{"compound": "half-Heusler LuAuSn", "method": "PBE+SOC", "near-Fermi-level density of states (DOS, window half-width ≈ 0.2 eV) [states/eV per atom]": 0.093}
{"compound": "HfNb2", "space_group": "Fd-3m, cubic", "method": "DFT-LDA", "near-Fermi-level density of states (DOS, window half-width ≈ 0.2 eV) [states/eV per atom]": 1.911}
{"compound": "W4Mo", "space_group": "C2/m", "system": "+0.8% biaxial strain in the (100) plane", "method": "DFT (PBE)", "near-Fermi-level density of states (DOS, window half-width ≈ 0.2 eV) [states/eV per atom]": 0.493, "E(ε) − E(0) [meV atom⁻¹]": 3.320, "⟨σ∥⟩ (tension positive) [GPa]": 4.124}
{"compound": "NbTaS2Se2", "space_group": "P3m1", "method": "r2SCAN meta-GGA", "near-Fermi-level density of states (DOS, window half-width ≈ 0.2 eV) [states/eV per atom]": 0.798}
{"compound": "RuCoNiSi6", "space_group": "Imm2, orthorhombic", "method": "MS2", "near-Fermi-level density of states (DOS, window half-width ≈ 0.2 eV) [states/eV per atom]": 0.314}
{"compound": "V2N", "space_group": "P42/mnm", "method": "DFT-LDA", "near-Fermi-level density of states (DOS, window half-width ≈ 0.2 eV) [states/eV per atom]": 0.838}
{"compound": "CdHgSTe", "space_group": "P4/mmm, tetragonal", "system": "keeping the GeHgSTe lattice", "method": "WC", "near-Fermi-level density of states (DOS, window half-width ≈ 0.2 eV) [states/eV per atom]": 0.260}
{"compound": "PdSb", "space_group": "P63/mmc", "system": "started as wurtzite", "method": "DFT (PBE)", "near-Fermi-level density of states (DOS, window half-width ≈ 0.2 eV) [states/eV per atom]": 0.676}
{"compound": "InBiS2", "space_group": "P-6m2, hexagonal", "system": "at 3 GPa", "method": "AM05", "remark": "doubtful", "near-Fermi-level density of states (DOS, window half-width ≈ 0.2 eV) [states/eV per atom]": 0.258}
{"compound": "Li4CoZnIn2", "space_group": "R3m", "system": "+1.6% biaxial strain in the (10-10) plane, other dimensions held", "method": "r2SCAN meta-GGA", "near-Fermi-level density of states (DOS, window half-width ≈ 0.2 eV) [states/eV per atom]": 0.445}
{"compound": "ZnHgS2", "space_group": "P4/mmm, tetragonal", "method": "r2SCAN meta-GGA", "near-Fermi-level density of states (DOS, window half-width ≈ 0.2 eV) [states/eV per atom]": 0.236, "Fermi velocity averaged over the Fermi surface [10⁵ m/s]": 6.145}
{"compound": "TaRu", "space_group": "P4/mmm, tetragonal", "system": "uniaxial [100] strain of +3.6%", "method": "WC", "near-Fermi-level density of states (DOS, window half-width ≈ 0.2 eV) [states/eV per atom]": 1.059, "Fermi velocity averaged over the Fermi surface [10⁵ m/s]": 4.484, "E(ε) − E(0) [meV atom⁻¹]": 12.36, "applied uniaxial stress (σ > 0 for tension) [GPa]": 6.252}